First-principles data

reduced-density amorphous InGaZnO4 (ρ = 4.75 g cm⁻³), Ga atom (bonded to 4 O at 1.82 to 1.88 Å) (the 2nd highest in coupling of 3 such), quenched structure 2, no defects by LAK on r2SCAN geometries (remark: such values missed their lab check; a learned potential made the glass) => quadrupole coupling C_Q of ⁷¹Ga 12.5 MHz